First-principles data

Compound	Functional	P-O distance to the leaving ligand in the reactant [Å]	Total Wiberg-Mayer bond order to the leaving ligand	Relaxed force constant of the bond that breaks [N/m]	Bader charge on the leaving ligand in the reactant [e]	Electronic dissociation energy to unrelaxed fragments [kJ/mol]
gas-phase reaction PH2(OH) → PH2 + OH	PBE0-D3(BJ)	1.657	0.85	416	-0.75	378
the gas-phase reaction PCl2(OSiMe3) → PCl2 + OSiMe3	PBE0-D3(BJ)	1.573	0.94	538	-0.74	429